Computed values

## SrLa2Au2 [P4/mbm, no. 127]
r²SCAN results
real permittivity ε′ at 633 nm: -9.2
imaginary part of the relative permittivity at 633 nm: 14

## Y2PtAgAl4 [Amm2, no. 38]
r²SCAN results
real permittivity ε′ at 633 nm: 0.97
imaginary part of the relative permittivity at 633 nm: 24